Simulation summary

DFT (r2SCAN) run on Mg4Ag3Sn (space group R-3m) finished: closest Mg–Ag contact distance = 2.79 Å, closest Mg–Sn contact distance = 2.97 Å
r²SCAN+U+rVV10 run on triclinic CuFe2I6Br2 (space group #2) finished: closest Fe–Br contact distance = 2.29 Å, closest Fe–I contact distance = 2.53 Å, closest Cu–I contact distance = 2.66 Å
DFT (r2SCAN) run on La9B3C6I5 (space group Pmmn) finished: closest B–C contact distance = 1.48 Å, closest La–C contact distance = 2.46 Å, closest La–B contact distance = 2.65 Å, closest La–I contact distance = 3.32 Å
DFT (r2SCAN) run on tetragonal Ba2Pt3AuZn4 (space group #115) finished: closest Pt–Zn contact distance = 2.58 Å, closest Au–Zn contact distance = 2.61 Å, closest Ba–Pt contact distance = 3.40 Å
r²SCAN+U run on Rb4UBr7 (space group C2/m) finished: closest U–Br contact distance = 2.87 Å, closest Rb–Br contact distance = 3.25 Å
DFT (r2SCAN) run on orthorhombic Ca3PdSi3 (space group #63) finished: smallest silicon–silicon separation d_min = 2.49 Å, closest Pd–Si contact distance = 2.53 Å, closest Ca–Si contact distance = 3.02 Å
DFT (r2SCAN) run on hexagonal Ca3Ag3SiP2 (space group #189) finished: closest Ag–Si contact distance = 2.69 Å, closest Ag–P contact distance = 2.75 Å, closest Ca–P contact distance = 2.95 Å
r²SCAN+rVV10 run on monoclinic Cs2Rb3TlCl6 (space group #12) finished: closest Rb–Cl contact distance = 3.23 Å, closest Tl–Cl contact distance = 3.27 Å, closest Cs–Cl contact distance = 3.38 Å
DFT (r2SCAN) run on monoclinic Ba3RhIn (space group #6) finished: closest Rh–In contact distance = 2.72 Å, closest Ba–Rh contact distance = 2.78 Å
DFT (r2SCAN) run on AmP2O7 (space group Pca21) finished: closest P–O contact distance = 1.51 Å, closest Am–O contact distance = 2.19 Å
r²SCAN+rVV10 run on triclinic C20H24CuN18O8 (space group #2) finished: closest Cu–N contact distance = 1.98 Å
DFT (r2SCAN) run on tetragonal Ca2Rh3PdSb4 (space group #115) finished: closest Rh–Sb contact distance = 2.57 Å, closest Pd–Sb contact distance = 2.65 Å, closest Ca–Rh contact distance = 3.43 Å
r²SCAN+rVV10 run on K2UPuSe4 (space group P2/m) finished: closest U–Se contact distance = 2.94 Å, closest Pu–Se contact distance = 2.95 Å, closest K–Se contact distance = 3.29 Å
DFT (r2SCAN) run on tetragonal ScTi2Ni3 (space group #123) finished: closest Ti–Ni contact distance = 2.48 Å, closest Sc–Ni contact distance = 2.86 Å
DFT (r2SCAN) run on Zr8C3ON3 (space group R-3m) finished: closest Zr–O contact distance = 2.30 Å, closest Zr–C contact distance = 2.31 Å, closest Zr–N contact distance = 2.33 Å
DFT (r2SCAN) run on triclinic Ag2PdGaF6 (space group #2) finished: closest Ga–F contact distance = 1.86 Å, closest Pd–F contact distance = 2.14 Å, closest Ag–F contact distance = 2.37 Å
DFT (r2SCAN) run on β-NbPd3 finished: closest Nb–Pd contact distance = 2.71 Å, smallest palladium–palladium separation d_min = 2.74 Å
DFT (r2SCAN) run on cubic MnNi4Pd (space group #216) finished: smallest nickel–nickel separation d_min = 2.33 Å, closest Mn–Ni contact distance = 2.74 Å, closest Ni–Pd contact distance = 2.74 Å
DFT (r2SCAN) run on NaLiPaS3 (space group P21/m) finished: closest Li–S contact distance = 2.53 Å, closest Pa–S contact distance = 2.62 Å, closest Na–S contact distance = 2.83 Å
r²SCAN+rVV10 run on monoclinic Ba3CeTh2As6 (space group #12) finished: closest Ce–As contact distance = 2.97 Å, closest Th–As contact distance = 3.00 Å, closest Ba–As contact distance = 3.32 Å
r²SCAN+rVV10 run on LaZrBi3 (space group Pbcm) finished: closest Zr–Bi contact distance = 2.95 Å, smallest bismuth–bismuth separation d_min = 3.27 Å, closest La–Bi contact distance = 3.40 Å
DFT (r2SCAN) run on triclinic K2PdS8O26 (space group #2) finished: closest S–O contact distance = 1.42 Å, closest Pd–O contact distance = 2.02 Å, closest K–O contact distance = 2.79 Å
DFT (r2SCAN) run on tetragonal AgGa6 (space group #123) finished: smallest gallium–gallium separation d_min = 2.74 Å, closest Ag–Ga contact distance = 2.81 Å
DFT (r2SCAN) run on orthorhombic AmClF2 (space group #63) finished: closest Am–F contact distance = 2.39 Å, closest Am–Cl contact distance = 2.82 Å